{"formula": "Ge(100)-2×1 with the dangling bond of every dimer atom saturated by one H", "case": "etch step F2(g) → F (on a further Ge) + F (on the site's neighbour H), with the surface's Ge-H (the named bond) parted, which frees HF (the first reaction of F2 near the Ge-H end group's bond of (*Ge)2(*GeH)GeH), 1.28 nm² cell", "xc": "r2SCAN+rVV10", "remark": "its k-points omit Γ, so the gap may be too wide", "slab HOMO energy vs. vacuum before the reaction step [eV]": -4.92, "energy of the lowest unoccupied state of the initial slab, referenced to vacuum [eV]": -3.54}
{"formula": "amorphous SiO2 terminated with free OH groups at 1.4 per nm²", "case": "etch step (*O)2SiF2 + HF(g) → (*O)SiF3 + *OH (HF breaking the Si-O back bond, with a neighbouring group of the surface as the proton's relay; once the site has reacted with 1 HF), at the Si that starts bonded to F at 1.58, F at 1.58, O at 1.59 and O at 1.61 Å, whose 1.61 Å bond breaks, 1.45 nm² cell", "xc": "r2SCAN+rVV10", "remark": "one patch of a glass that a learned potential made; one site of one small amorphous model; the surface is metastable, as it has a lower form", "slab HOMO energy vs. vacuum before the reaction step [eV]": -8.19, "energy of the lowest unoccupied state of the initial slab, referenced to vacuum [eV]": -2.19}
{"formula": "hydroxylated α-Al2O3(0001), with 15.3 bridging OH per nm²", "case": "reaction O-H* + TiF4 → O-TiF3* + HF (first ligand exchange), 1.37 nm² cell", "xc": "r2SCAN+rVV10", "slab HOMO energy vs. vacuum before reaction [eV]": -5.57, "E_LUMO of the slab vs. vacuum (before the step) [eV]": -0.59, "Δμz per cell at the TS relative to the surface before reaction (z along the outward normal) [e Å]": -1.16}
{"formula": "Si0.5Ge0.5(100)-(2×1), with one H on each dimer atom", "case": "etch step Cl2(g) → Cl (on the site's neighbour Ge) + Cl (on the site's own Si), with the surface's Si-Ge parted (the first reaction of Cl2 near the Si-Si back bond of (*Ge)(*GeH)(*Si)SiH), at a site with one Si that starts bonded to H at 1.49, Si at 2.36, Ge at 2.40 and Ge at 2.45 Å, 1.22 nm² cell", "xc": "r2SCAN+rVV10", "remark": "its k-points omit Γ, so the gap may be too wide; one random arrangement of the alloy", "slab HOMO energy vs. vacuum before the reaction step [eV]": -5.06, "energy of the lowest unoccupied state of the initial slab, referenced to vacuum [eV]": -3.37}